With LDA, we obtain for InGaSb$_{2}$Se$_{2}$ (Pm, no. 6) (remark: doubtful: it includes the strain energy of another functional's geometry) an enthalpy of mixing ΔH$_{mix}$ from the Pm end members InSbSe and GaSbSe of 8.581 meV/atom.

With TM, we obtain for YGe3 (Pm-3m) a cell volume per atom of 19.0 Å3/atom.

Calculations on ZrNbCGe (P$\bar{3}$m1, no. 164) with SG4 yield a cell volume per atom of 15.0 Å3/atom.

With TM, we obtain for GaAl4P5 (I-4) a formation energy per atom of -0.50 eV/atom.